compound	space group	method	average Ti-site bond length (first coordination sphere) [Å]
WTiCN	P2/m	r2SCAN meta-GGA	2.155
Pt4Ni4Ge3Ti5	Pm	DFT (PBEsol)	2.654
Ti4HCl	P2/m	DFT (PBE)	2.684